A surface O atom (bonded to Si, and to Hf of the adsorbate; 0.3 Å below the adsorbate-free surface's top heavy atom) beside the adsorbed product of the step O-Hf(NEtMe)3* + NH3 → O-Hf(NH2)(NEtMe)2* + HNEtMe (earlier: Hf(NEtMe)4 binds at O-H and loses NEtMe as HNEtMe) on α-cristobalite SiO2(101) with 4.9 single silanols per nm² (coverage 0.61 per nm²) was studied in HSE06 ΔSCF on r2SCAN+rVV10 geometries (remark: its lab check passed, but had no case like this; the product may have lower forms), where its O 1s BE (vs. E_vac of the adsorbate-free surface, one-point calibration to experiment) equals 536.35 eV and its oxygen 1s core-electron binding energy shift (ΔCEBE) from the same level in the substrate equals -1.60 eV.